Within r2SCAN meta-GGA, eta-AuSn4 [Ccce] (+1.6% uniaxial strain along [100]) is found to have a density of states within about 0.2 eV of the Fermi level of 0.415 states/eV per atom and a uniaxial stress, positive in tension of 0.776 GPa.